DFT results

[RPBE on r²SCAN geometries] Ir on Ti's site in amorphous Ti35Al15N50, mean over sites (remark: not checked against measurements; a learned potential made the glass; some hops don't start from their lowest state; sites were chosen for an easy hop of the host's atom): barrier to hop into a neighbouring Ti vacancy = 0.57 eV
[RPBE on r²SCAN geometries] Pd on Ti's site in amorphous TiN, mean over sites (remark: not checked against measurements; a learned potential made the glass; some hops end in hardly any well; sites were chosen for an easy hop of the host's atom): barrier to hop into a neighbouring Ti vacancy = 0.44 eV, activation energy of the vacancy hop relative to Ti's own (barrier difference less binding) = -0.49 eV
[PBEsol on r²SCAN geometries] substitutional Au on the Ti site in amorphous Ti42C17N41, site-averaged (remark: not checked against measurements; a learned potential made the glass; some hops don't start from their lowest state; only 2 sites gave a value; sites were chosen for an easy hop of the host's atom): barrier to hop into a neighbouring Ti vacancy = 0.16 eV